{"compound": "CoPd3Si8", "space_group": "Cmmm", "method": "r2SCAN+SOC", "calculated VBM–CBM gap [eV]": 0.00}
{"compound": "In4GaP3As2", "space_group": "R3m", "system": "+3% uniaxial strain along [11-20]", "method": "DFT-HSE06", "calculated VBM–CBM gap [eV]": 0.55}
{"compound": "MnTe", "space_group": "Cmc21", "system": "+1.6% uniaxial strain along [100]", "method": "DFT-PBEsol", "lattice parameter a [Å]": 4.450, "b [Å]": 7.317, "c lattice constant [Å]": 7.146, "density ρ [g/cm³]": 5.211, "⟨d_NN⟩ [Å]": 2.656, "shortest Te–X distance (X in the first shell) [Å]": 2.656, "expt.": "unstrained MnTe (hexagonal, P63/mmc): density = 6 g/cm³ (298 K)"}
{"compound": "Au3Si", "space_group": "#25", "method": "mBEEF", "near-Fermi-level density of states (DOS, window half-width ≈ 0.2 eV) [states/eV per atom]": 0.280, "average electron speed at the Fermi level [10⁵ m/s]": 9.907}
{"compound": "MgB2SeS3", "space_group": "Cm", "method": "DFT-HSE06", "calculated minimum direct band gap [eV]": 3.143}
{"compound": "Hg2ZnSSe2", "space_group": "P3m1", "method": "DFT (LDA)", "remark": "doubtful: it includes the strain energy of another functional's geometry", "heat of formation [eV per atom]": -0.35}
{"compound": "SrAuCuGe2", "space_group": "#119", "method": "MS-B86bl", "near-Fermi-level density of states (DOS, window half-width ≈ 0.2 eV) [states/eV per atom]": 0.313}
{"compound": "YIrCoSi2", "space_group": "#119", "method": "DFT-HSE06", "calculated VBM–CBM gap [eV]": 0.00}